First-principles data

Calculations on the reaction SiH3CH3* → SiH2CH3* + H* on Si-terminated CoSi2(111) precovered with 0.7 iPr-dad per nm² (1.49 nm² cell, iPr-dad: 1,4-diisopropyl-1,4-diazabutadiene) with rev-vdW-DF2 (remark: DFT didn't follow the whole path; an earlier saddle may be higher) yield a Si-H distance in the transition state (breaking bond) of 1.95 Å, a magnitude of the transition state's imaginary frequency (rigid slab) of 254 cm-1, a net Bader charge on the adsorbate in the transition state of -0.06 e and a zero-point correction to the forward barrier of -0.04 eV.